Computed values

Formula & Space group & System & Theory & Remark & Result \\
\hline
amorphous In-Ga-Zn oxide (In:Ga:Zn = 1:2:1) & - & O atom (neighbours In at 2.12 Å (which has 5 O), In at 2.18 Å (5 O), In at 2.19 Å (5 O), In at 2.23 Å (6 O); 2.71 Å from the defect) at an O vacancy (charge +2; the missing O was bonded to 2 In, 1 Ga and 1 Zn; nearest metals In at 2.3 Å, In at 2.5 Å, Ga at 2.5 Å, Zn at 2.5 Å and In at 3.3 Å) & LAK on r2SCAN geometries & such values missed their lab check; a learned potential made the glass & ¹⁷O quadrupolar coupling constant C_Q -1.36 MHz; asymmetry parameter of the nuclear quadrupole interaction 0.36 \\
layered hexagonal (held flat) GaN with In on 16.7% of the cation sites & - & clamped to the wurtzite phase's (0001) plane at +3% biaxial strain, one quasi-random Ga40In8N48 cell & r²SCAN & the same calculation in HSE06 missed its lab check & theoretical bandgap energy (counting any defect levels) 1.54 eV \\
CaO & Fm$\bar{3}$m, cubic & - & r²SCAN & - & a-axis lattice constant 4.792 angstrom \\
normal spinel MgAl$_{2}$O$_{4}$ & - & interstitial P & HSE06 & a lower state may be missing; the guest may have taken a host atom's site; an unsure finite-size correction; the host's gap may be too narrow; this method missed its lab check & (3+/5+) transition level above the valence band 2.79 eV; (3+/5+) transition level below the conduction band 4.39 eV \\
alpha-GaN & - & In–vacancy defect pair (In$_\text{Ga}$–V$_\text{N}$), charge +2, spin 1/2, about Cs symmetry, nucleus: In with 3 N at 2.10 to 2.11 Å, part of the defect and with the most spin & PBEsol on HSE06 geometries & - & C$_{Q}$(¹¹⁵In) 383 MHz; spin-up minus spin-down electron count in the atom's Voronoi cell 0.215 electrons \\
gas-phase ScBr$_{3}$···Ga(CH$_{3}$)$_{3}$ adduct formed prior to ligand exchange to Sc(CH$_{3}$)Br$_{2}$ and Ga(CH$_{3}$)$_{2}$Br & - & multiplicity: singlet & ωB97M-V//ωB97X-D3(BJ) & not checked against measurements & 298 K enthalpy referenced to the isolated reactants -79.6 kJ/mol \\
amorphous In-Ga-Zn-O (In:Ga:Zn = 5:1:6) & - & O atom (bonded to 3 In and 1 Ga; 3.12 Å from the defect) at interstitial H (charge +1; as a hydroxyl; nearest metals In at 2.6 Å, Zn at 2.7 Å, In at 2.8 Å, In at 2.8 Å and Ga at 2.9 Å) & LAK on r2SCAN geometries & such values missed their lab check; a learned potential made the glass & ¹⁷O quadrupolar coupling constant C_Q -1.63 MHz \\
amorphous indium-gallium oxide (1:5 In:Ga) & - & Ga atom (with a share of the trapped electrons; neighbours O at 1.85, 1.86 and 1.92 Å; nearest metal Ga at 2.44 Å; 4.18 Å from the defect) at interstitial H (charge -1; as a hydroxyl; nearest metals Ga at 2.6 Å, Ga at 2.6 Å, Ga at 2.7 Å, Ga at 2.8 Å and Ga at 3.0 Å) & r2SCAN ΔSCF & not checked against measurements; a learned potential made the glass; metals trap two of the electrons, and in HSE06 such forms are almost never as stable as charge +1; includes a lasting rearrangement of the glass; without the cell's charged background, about 0.2 eV higher per unit of positive charge & Ga 2p XPS binding energy shift vs. the mean over Ga atoms in the defect-free film -0.49 eV \\